Compound & Symmetry & Theory & Remark & Mixing energy relative to Cs$_2$UBr$_6$ and Cs$_2$UI$_6$ in the Fm$\bar{3}$m structure [meV per atom] \\
\hline
UCs₂I₄Br₂ & I4/mmm, no. 139 & PBEsol+U & doubtful: it includes the strain energy of another functional's geometry & -128.4 \\